## Cs2KBiCl6 (space group P21/c)
r2SCAN+rVV10 results
shortest Bi–Cl bond length: 2.71 Å
shortest K–Cl bond length: 3.00 Å
shortest Cs–Cl bond length: 3.46 Å

## monoclinic K2BaNpS4 (space group #10)
r2SCAN+rVV10 results
shortest Np–S bond length: 2.67 Å
shortest Ba–S bond length: 3.07 Å
shortest K–S bond length: 3.12 Å

## ZrCu2 (space group I4/mmm)
r2SCAN results
d_NN(Cu–Cu): 2.60 Å
shortest Zr–Cu bond length: 2.71 Å

## AcWO4F (space group C2/m)
r2SCAN results
shortest W–O bond length: 1.76 Å
shortest Ac–F bond length: 2.43 Å

## LaPu2H8 (space group Immm)
r2SCAN results
shortest Pu–H bond length: 2.30 Å
d_NN(H–H): 2.34 Å
shortest La–H bond length: 2.36 Å

## SrCoI4 (space group I41/amd)
r2SCAN+U+rVV10 results
shortest Co–I bond length: 2.59 Å
shortest Sr–I bond length: 3.33 Å

## tetragonal BaPdPb2Sn (space group #107)
r2SCAN results
shortest Pd–Sn bond length: 2.62 Å
shortest Pd–Pb bond length: 2.79 Å
shortest Ba–Sn bond length: 3.69 Å

## monoclinic NaPbInCl4 (space group #11)
r2SCAN+rVV10 results
shortest Na–Cl bond length: 2.59 Å
shortest In–Cl bond length: 2.80 Å
shortest Pb–Cl bond length: 2.86 Å

## tetragonal RuSn4 (space group #139)
r2SCAN results
shortest Ru–Sn bond length: 2.73 Å

## C18H13BrN2O (space group P-1)
r2SCAN+rVV10 results
shortest H–N bond length: 1.01 Å
shortest C–H bond length: 1.08 Å
shortest C–N bond length: 1.16 Å
shortest C–O bond length: 1.34 Å
d_NN(C–C): 1.36 Å
shortest C–Br bond length: 1.90 Å

## cubic Rh2CoGa (space group #225)
r2SCAN results
shortest Rh–Co bond length: 2.57 Å
shortest Rh–Ga bond length: 2.57 Å

## trigonal Zn4Ga2Al3 (space group #156)
r2SCAN results
shortest Zn–Ga bond length: 2.59 Å
d_NN(Zn–Zn): 2.71 Å
shortest Zn–Al bond length: 2.77 Å
d_NN(Al–Al): 2.81 Å
d_NN(Ga–Ga): 2.81 Å

## tetragonal Na2GaAlTe4 (space group #82)
r2SCAN+rVV10 results
shortest Al–Te bond length: 2.61 Å
shortest Ga–Te bond length: 2.62 Å
shortest Na–Te bond length: 3.09 Å

## rhombohedral FeCrO3 (space group #148)
r2SCAN+U results
shortest Fe–O bond length: 1.95 Å
shortest Cr–O bond length: 1.97 Å

## BeThN2 (space group Cmcm)
r2SCAN results
shortest Be–N bond length: 1.65 Å
shortest Th–N bond length: 2.46 Å

## SrYPt2Ga2 (space group P-3m1)
r2SCAN results
shortest Pt–Ga bond length: 2.55 Å
shortest Y–Pt bond length: 3.02 Å
shortest Sr–Ga bond length: 3.37 Å